The S-Ta pair (S_{O}–Ta_{Hf}) in monoclinic HfO2 (charge 0, spin 1/2, on the O site with 3 Hf at a mean 2.08 Å, about C1 symmetry, nucleus: Ta with 6 O at 2.08 to 2.21 Å and 1 S at 2.32 Å, part of the defect and with the most spin) was studied in DD-PBE0 on HSE06 geometries (remark: transition-metal guests' couplings missed their lab check; much of the isotropic part may be the PAW potential's error; the PAW potential made test molecules' isotropic parts too large; the orbital term is left out, and may be large; the isotropic part lacks core polarization), where its A_iso(¹⁸¹Ta) equals -474 MHz.